Simulation summary

ordered Zr1.5Ti0.5Sb [Immm, orthorhombic] / DFT (r2SCAN) / net moment 0.00 μB/atom
C5H4ClGeNOS [P21/c, monoclinic] / r2SCAN+rVV10 shifted to the HSE06 gap / refractive index at 589 nm (along b) 2.01 / refractive index at 589 nm (at 48° from c) 2.01 / refractive index at 589 nm (at 36° from a) 2.08
BeSO4·4H2O [I-4c2] / r2SCAN+rVV10 shifted to the HSE06 gap / onset of direct absorption at 1 per μm 8.90 eV / computed onset above band gap 1.48 eV / onset of direct absorption at 10 per μm 9.56 eV / direct absorption at 589 nm 0.00 per μm / efficiency of an ideal solar cell 0.5 μm thick by direct absorption 0.0 %
K4PbCl6 [R-3c, rhombohedral] / r2SCAN+rVV10 / field gradient Vzz (Pb) -1.75 ×10²¹ V/m² / field gradient's asymmetry (Pb) 0.00 / field gradient Vzz (Cl) 3.72 ×10²¹ V/m² / field gradient's asymmetry (Cl) 0.35 / quadrupole coupling size (Cl) 7.36 MHz / highest NQR line (Cl) 3.75 MHz